Relaxed structures from a DFT study of these cases:
- HfCl4 adsorbed on aminated monoclinic HfO2(001), with 3.8 bridging NH2 and 3.8 bridging OH per nm²
- the reaction O-H* + HfCl4 → O-HfCl3* + HCl on aminated monoclinic HfO2(001), with 3.8 bridging NH2 and 3.8 bridging OH per nm²
- the reaction N-H* + HfCl4 → N-HfCl3* + HCl on aminated monoclinic HfO2(001), with 3.8 bridging NH2 and 3.8 bridging OH per nm²
- the reaction HfCl4 → HfCl3* + Cl* on aminated monoclinic HfO2(001), with 3.8 bridging NH2 and 3.8 bridging OH per nm²

They can include metastable forms and reference structures, such as a clean host or a free molecule. Learned potentials proposed many of the starting structures, and made any amorphous part.

A slab (Cl4H24Hf33N8O64), relaxed in r2SCAN+rVV10 with the first 40 atoms held:
133
Lattice="10.179 0 0 0 10.3684 0 0 0 30" pbc="T T F"
H 4.284 1.05 6.001
H 9.374 1.047 6
H 4.287 6.232 6
H 9.374 6.232 6.001
H 3.098 2.048 6.49
H 8.188 2.046 6.488
H 3.101 7.232 6.486
H 8.187 7.23 6.488
N 3.767 1.36 6.815
N 8.857 1.359 6.814
N 3.769 6.544 6.813
N 8.856 6.543 6.814
O 4.429 3.962 7.258
O 9.518 3.962 7.258
O 4.428 9.146 7.258
O 9.518 9.146 7.258
H 0.518 0.019 7.366
H 5.608 0.019 7.366
H 0.519 5.203 7.366
H 5.607 5.203 7.37
O 1.145 0.739 7.639
O 6.234 0.739 7.64
O 1.146 5.924 7.638
O 6.234 5.924 7.642
Hf 2.993 4.974 8.156
Hf 8.082 4.974 8.157
Hf 2.992 10.158 8.157
Hf 8.082 10.158 8.157
Hf 5.071 2.412 8.382
Hf 10.161 2.412 8.382
Hf 5.071 7.597 8.382
Hf 10.16 7.596 8.382
O 1.775 3.385 8.637
O 6.864 3.384 8.637
O 1.775 8.568 8.637
O 6.864 8.569 8.637
O 3.574 1.24 9.471
O 8.664 1.239 9.47
O 3.574 6.424 9.47
O 8.663 6.423 9.471
O 4.042 3.897 9.772
O 9.124 3.891 9.784
O 4.037 9.08 9.775
O 9.13 9.083 9.771
O 0.785 1.688 10.323
O 5.87 1.694 10.327
O 0.783 6.871 10.322
O 5.873 6.877 10.326
Hf 2.465 2.776 10.651
Hf 7.548 2.778 10.667
Hf 2.462 7.961 10.657
Hf 7.554 7.965 10.652
Hf 4.696 0.222 11.106
Hf 9.787 0.229 11.113
Hf 4.708 5.405 11.109
Hf 9.79 5.404 11.104
O 1.317 4.29 11.364
O 6.424 4.305 11.378
O 1.315 9.486 11.368
O 6.411 9.492 11.358
O 3.128 1.339 12.047
O 3.135 6.516 12.044
O 8.22 6.517 12.041
O 8.211 1.341 12.068
O 3.627 3.84 12.324
O 3.618 9.031 12.334
O 8.711 9.031 12.316
O 8.714 3.848 12.374
O 0.335 0.88 13.018
O 5.435 0.875 13
O 5.441 6.05 13.006
O 0.354 6.057 12.984
Hf 2.05 4.935 13.266
Hf 7.175 4.983 13.288
Hf 2.055 10.128 13.278
Hf 7.142 10.134 13.263
Hf 4.27 2.387 13.702
Hf 4.27 7.568 13.711
Hf 9.403 7.589 13.688
Hf 9.366 2.394 13.757
O 0.87 3.465 14.041
O 5.993 3.474 14.023
O 5.987 8.633 13.991
O 0.911 8.653 14.024
O 2.723 1.261 14.611
O 2.688 6.441 14.598
O 7.84 6.495 14.607
O 7.755 1.274 14.67
O 3.179 3.909 14.884
O 3.199 9.114 14.933
O 8.297 9.139 14.877
O 8.271 3.985 15.018
O 4.984 1.799 15.705
O 10.028 1.763 15.741
O 4.95 6.96 15.679
O 10.071 6.99 15.668
Hf 6.717 2.824 15.9
Hf 6.739 7.9 15.919
Hf 1.673 2.721 15.975
Hf 1.704 7.922 16.015
Hf 8.838 0.157 16.236
Hf 3.736 5.37 16.221
Hf 3.745 0.213 16.275
Hf 8.895 5.528 16.357
O 5.604 9.574 16.602
O 0.455 4.294 16.694
O 5.6 4.403 16.706
O 0.485 9.615 16.66
H 6.229 5.167 16.959
H 1.107 10.339 16.961
O 2.243 1.184 17.116
O 7.219 6.316 17.058
O 2.399 6.433 17.133
H 6.145 10.197 17.113
O 7.405 1.294 17.247
H 0.945 4.89 17.291
N 2.953 3.788 17.54
N 8.02 8.946 17.521
N 2.947 9.021 17.589
H 3.619 3.1 17.878
H 8.964 3.393 17.863
N 7.973 3.665 17.871
H 3.582 8.316 17.945
H 8.719 8.276 17.85
H 2.472 4.115 18.372
H 7.479 9.146 18.356
H 2.419 9.353 18.388
H 7.907 4.5 18.46
Cl 9.725 6.243 18.669
Cl 4.963 1.111 19.052
Hf 7.18 2.079 19.122
Cl 8.926 0.884 20.082
Cl 6.561 3.732 20.684

A slab (H24Hf32N8O64), relaxed in r2SCAN+rVV10 with the first 40 atoms held:
128
Lattice="10.179 0 0 0 10.3684 0 0 0 30" pbc="T T F"
H 4.284 1.05 6.001
H 9.374 1.047 6
H 4.287 6.232 6
H 9.374 6.232 6.001
H 3.098 2.048 6.49
H 8.188 2.046 6.488
H 3.101 7.232 6.486
H 8.187 7.23 6.488
N 3.767 1.36 6.815
N 8.857 1.359 6.814
N 3.769 6.544 6.813
N 8.856 6.543 6.814
O 4.429 3.962 7.258
O 9.518 3.962 7.258
O 4.428 9.146 7.258
O 9.518 9.146 7.258
H 0.518 0.019 7.366
H 5.608 0.019 7.366
H 0.519 5.203 7.366
H 5.607 5.203 7.37
O 1.145 0.739 7.639
O 6.234 0.739 7.64
O 1.146 5.924 7.638
O 6.234 5.924 7.642
Hf 2.993 4.974 8.156
Hf 8.082 4.974 8.157
Hf 2.992 10.158 8.157
Hf 8.082 10.158 8.157
Hf 5.071 2.412 8.382
Hf 10.161 2.412 8.382
Hf 5.071 7.597 8.382
Hf 10.16 7.596 8.382
O 1.775 3.385 8.637
O 6.864 3.384 8.637
O 1.775 8.568 8.637
O 6.864 8.569 8.637
O 3.574 1.24 9.471
O 8.664 1.239 9.47
O 3.574 6.424 9.47
O 8.663 6.423 9.471
O 4.038 3.898 9.774
O 9.128 3.897 9.775
O 4.038 9.082 9.775
O 9.128 9.081 9.775
O 0.783 1.689 10.327
O 5.872 1.689 10.327
O 0.782 6.873 10.327
O 5.872 6.874 10.328
Hf 2.464 2.776 10.657
Hf 7.553 2.776 10.657
Hf 2.464 7.96 10.657
Hf 7.553 7.96 10.657
Hf 4.697 0.223 11.11
Hf 9.787 0.223 11.11
Hf 4.698 5.407 11.11
Hf 9.787 5.407 11.11
O 1.319 4.298 11.37
O 6.409 4.298 11.37
O 1.319 9.482 11.371
O 6.409 9.483 11.37
O 3.128 1.333 12.047
O 8.218 1.333 12.046
O 3.128 6.517 12.046
O 8.217 6.517 12.047
O 3.625 3.839 12.332
O 8.714 3.84 12.332
O 3.624 9.024 12.332
O 8.714 9.024 12.332
O 0.34 0.87 13.014
O 5.43 0.871 13.014
O 0.341 6.055 13.014
O 5.43 6.054 13.014
Hf 2.056 4.949 13.269
Hf 7.146 4.949 13.27
Hf 2.057 10.133 13.269
Hf 7.146 10.133 13.269
Hf 4.288 2.402 13.722
Hf 9.377 2.402 13.722
Hf 4.288 7.586 13.722
Hf 9.377 7.586 13.722
O 0.892 3.469 14.036
O 5.981 3.469 14.036
O 0.892 8.652 14.036
O 5.981 8.652 14.036
O 2.71 1.278 14.612
O 7.799 1.278 14.611
O 2.71 6.462 14.611
O 7.799 6.462 14.612
O 3.188 3.94 14.902
O 8.277 3.94 14.902
O 3.188 9.124 14.902
O 8.277 9.124 14.902
O 4.962 1.817 15.755
O 10.052 1.817 15.755
O 4.963 7.001 15.755
O 10.052 7.002 15.755
Hf 1.679 2.758 15.988
Hf 6.769 2.757 15.988
Hf 1.679 7.942 15.987
Hf 6.769 7.942 15.988
Hf 3.752 0.213 16.228
Hf 8.842 0.213 16.227
Hf 3.752 5.397 16.227
Hf 8.841 5.397 16.228
O 0.525 4.452 16.693
O 5.615 4.452 16.692
O 0.526 9.637 16.692
O 5.615 9.636 16.693
H 1.147 5.17 16.987
H 6.236 5.171 16.987
H 1.147 10.355 16.987
H 6.236 10.355 16.987
O 2.315 1.224 17.138
O 7.405 1.224 17.139
O 2.315 6.408 17.138
O 7.405 6.408 17.139
N 2.983 3.822 17.559
N 8.072 3.822 17.559
N 2.983 9.006 17.559
N 8.073 9.006 17.559
H 3.647 3.129 17.882
H 8.737 3.129 17.882
H 3.648 8.312 17.88
H 8.737 8.313 17.881
H 2.463 4.129 18.373
H 7.551 4.126 18.373
H 2.463 9.31 18.373
H 7.553 9.311 18.373

A slab (Cl3H23Hf33N8O64), relaxed in r2SCAN+rVV10 with the first 40 atoms held:
131
Lattice="10.179 0 0 0 10.3684 0 0 0 30" pbc="T T F"
H 4.284 1.05 6.001
H 9.374 1.047 6
H 4.287 6.232 6
H 9.374 6.232 6.001
H 3.098 2.048 6.49
H 8.188 2.046 6.488
H 3.101 7.232 6.486
H 8.187 7.23 6.488
N 3.767 1.36 6.815
N 8.857 1.359 6.814
N 3.769 6.544 6.813
N 8.856 6.543 6.814
O 4.429 3.962 7.258
O 9.518 3.962 7.258
O 4.428 9.146 7.258
O 9.518 9.146 7.258
H 0.518 0.019 7.366
H 5.608 0.019 7.366
H 0.519 5.203 7.366
H 5.607 5.203 7.37
O 1.145 0.739 7.639
O 6.234 0.739 7.64
O 1.146 5.924 7.638
O 6.234 5.924 7.642
Hf 2.993 4.974 8.156
Hf 8.082 4.974 8.157
Hf 2.992 10.158 8.157
Hf 8.082 10.158 8.157
Hf 5.071 2.412 8.382
Hf 10.161 2.412 8.382
Hf 5.071 7.597 8.382
Hf 10.16 7.596 8.382
O 1.775 3.385 8.637
O 6.864 3.384 8.637
O 1.775 8.568 8.637
O 6.864 8.569 8.637
O 3.574 1.24 9.471
O 8.664 1.239 9.47
O 3.574 6.424 9.47
O 8.663 6.423 9.471
O 4.043 3.899 9.769
O 9.124 3.895 9.779
O 4.036 9.08 9.773
O 9.127 9.082 9.774
O 0.787 1.683 10.321
O 5.87 1.691 10.327
O 0.784 6.868 10.32
O 5.873 6.876 10.33
Hf 2.469 2.772 10.65
Hf 7.549 2.779 10.664
Hf 2.461 7.958 10.654
Hf 7.555 7.962 10.659
Hf 4.7 0.218 11.107
Hf 9.781 0.23 11.11
Hf 4.708 5.403 11.112
Hf 9.782 5.409 11.109
O 1.312 4.291 11.361
O 6.418 4.305 11.379
O 1.306 9.475 11.376
O 6.41 9.479 11.369
O 3.128 1.327 12.043
O 8.213 1.337 12.047
O 3.13 6.516 12.049
O 8.212 6.518 12.061
O 3.628 3.832 12.307
O 3.613 9.023 12.328
O 8.713 9.022 12.331
O 8.717 3.849 12.351
O 0.341 0.894 13.008
O 5.439 0.868 12.998
O 0.352 6.07 12.989
O 5.424 6.05 13.03
Hf 2.058 4.945 13.24
Hf 7.158 4.957 13.3
Hf 2.043 10.138 13.259
Hf 7.157 10.138 13.268
Hf 4.306 2.394 13.705
Hf 9.382 2.424 13.746
Hf 4.27 7.581 13.721
Hf 9.365 7.568 13.727
O 0.899 3.485 14.048
O 5.995 3.461 14.019
O 5.95 8.676 14.037
O 0.867 8.673 14.059
O 2.712 1.279 14.604
O 7.81 1.287 14.612
O 2.67 6.447 14.631
O 7.779 6.49 14.647
O 3.203 3.937 14.848
O 3.162 9.123 14.891
O 8.266 9.13 14.896
O 8.278 3.98 14.95
O 4.968 1.802 15.719
O 10.081 6.933 15.704
O 4.897 7.024 15.738
O 10.076 1.797 15.754
Hf 1.725 2.691 15.97
Hf 6.778 2.751 15.987
Hf 1.663 7.964 15.969
Hf 6.711 7.981 15.983
Hf 3.768 0.193 16.223
Hf 8.837 0.208 16.234
H 0.938 5.205 16.172
Hf 3.788 5.332 16.185
Hf 8.734 5.473 16.367
O 0.517 4.454 16.629
O 5.598 4.442 16.651
O 0.528 9.618 16.691
O 5.605 9.656 16.73
H 6.241 0.007 17.011
H 6.196 5.19 16.97
H 1.14 10.321 17.032
O 2.354 1.198 17.141
O 7.389 1.206 17.126
O 7.189 6.411 17.13
O 2.292 6.353 17.175
N 2.933 3.851 17.506
N 2.978 8.955 17.533
N 8.058 8.992 17.53
N 8.007 3.805 17.575
H 8.714 3.158 17.913
H 3.664 8.28 17.855
H 8.74 8.315 17.859
H 3.516 3.176 17.992
H 7.505 4.097 18.408
H 2.481 9.26 18.365
H 7.551 9.286 18.358
Hf 1.641 4.99 18.63
Cl 9.744 6.389 18.793
Cl 0.545 3.057 19.544
Cl 3.013 5.791 20.358

A slab (Cl4H24Hf33N8O64), relaxed in r2SCAN+rVV10 with the first 40 atoms held:
133
Lattice="10.179 0 0 0 10.3684 0 0 0 30" pbc="T T F"
H 4.284 1.05 6.001
H 9.374 1.047 6
H 4.287 6.232 6
H 9.374 6.232 6.001
H 3.098 2.048 6.49
H 8.188 2.046 6.488
H 3.101 7.232 6.486
H 8.187 7.23 6.488
N 3.767 1.36 6.815
N 8.857 1.359 6.814
N 3.769 6.544 6.813
N 8.856 6.543 6.814
O 4.429 3.962 7.258
O 9.518 3.962 7.258
O 4.428 9.146 7.258
O 9.518 9.146 7.258
H 0.518 0.019 7.366
H 5.608 0.019 7.366
H 0.519 5.203 7.366
H 5.607 5.203 7.37
O 1.145 0.739 7.639
O 6.234 0.739 7.64
O 1.146 5.924 7.638
O 6.234 5.924 7.642
Hf 2.993 4.974 8.156
Hf 8.082 4.974 8.157
Hf 2.992 10.158 8.157
Hf 8.082 10.158 8.157
Hf 5.071 2.412 8.382
Hf 10.161 2.412 8.382
Hf 5.071 7.597 8.382
Hf 10.16 7.596 8.382
O 1.775 3.385 8.637
O 6.864 3.384 8.637
O 1.775 8.568 8.637
O 6.864 8.569 8.637
O 3.574 1.24 9.471
O 8.664 1.239 9.47
O 3.574 6.424 9.47
O 8.663 6.423 9.471
O 4.041 3.899 9.776
O 9.128 3.897 9.778
O 4.038 9.078 9.77
O 9.128 9.08 9.768
O 0.781 1.696 10.327
O 5.873 1.692 10.323
O 0.781 6.875 10.332
O 5.871 6.874 10.329
Hf 2.463 2.781 10.659
Hf 7.55 2.782 10.659
Hf 2.467 7.957 10.655
Hf 7.554 7.959 10.652
Hf 4.698 0.221 11.101
Hf 9.784 0.225 11.099
Hf 4.702 5.405 11.115
Hf 9.796 5.401 11.117
O 1.33 4.308 11.37
O 6.418 4.311 11.372
O 1.321 9.488 11.351
O 6.407 9.479 11.36
O 3.127 1.333 12.041
O 8.217 1.336 12.038
O 3.126 6.515 12.064
O 8.216 6.518 12.062
O 3.632 3.845 12.333
O 8.717 3.843 12.343
O 3.618 9.019 12.326
O 8.709 9.022 12.314
O 0.334 0.862 13.002
O 5.435 0.871 12.985
O 0.338 6.04 13.023
O 5.437 6.058 13.024
Hf 2.05 10.135 13.243
Hf 2.069 4.948 13.294
Hf 7.156 4.953 13.289
Hf 7.153 10.15 13.251
Hf 4.307 2.4 13.709
Hf 9.384 2.401 13.724
Hf 4.265 7.565 13.728
Hf 9.349 7.571 13.706
O 0.935 3.426 14.003
O 6.027 3.434 13.997
O 0.883 8.635 14.004
O 5.94 8.695 14.05
O 2.718 1.266 14.591
O 7.813 1.276 14.594
O 2.696 6.451 14.664
O 7.779 6.471 14.66
O 3.231 3.941 14.913
O 8.318 3.964 14.934
O 3.153 9.118 14.891
O 8.258 9.13 14.871
O 4.972 1.75 15.693
O 10.069 1.799 15.737
O 4.935 7.026 15.727
O 10.043 6.988 15.695
Hf 1.639 7.945 15.916
Hf 6.714 7.999 15.941
Hf 1.707 2.72 15.952
Hf 6.744 2.813 16.002
Hf 3.749 0.204 16.189
Hf 8.809 0.233 16.215
Hf 3.889 5.315 16.313
Hf 8.877 5.39 16.288
O 0.531 4.398 16.579
O 5.609 4.385 16.581
O 0.513 9.618 16.635
O 5.573 9.638 16.756
H 1.13 5.091 16.947
H 1.13 10.327 16.958
H 6.205 10.363 17.032
O 2.329 1.166 17.122
O 7.381 1.233 17.128
H 6.548 5.657 17.127
O 2.217 6.356 17.186
O 7.246 6.373 17.166
N 2.956 3.749 17.549
N 8.042 8.967 17.482
N 8.07 3.846 17.594
N 2.897 8.872 17.611
H 3.658 3.075 17.839
H 8.767 8.318 17.779
H 8.735 3.165 17.944
H 3.804 8.494 17.884
H 7.544 9.211 18.332
H 2.587 9.498 18.35
H 2.43 3.934 18.399
H 7.528 4.147 18.397
Cl 9.937 6.63 18.818
Cl 4.641 6.425 18.915
Hf 2.214 6.831 19.163
Cl 2.09 4.973 20.596
Cl 2.106 8.645 20.668
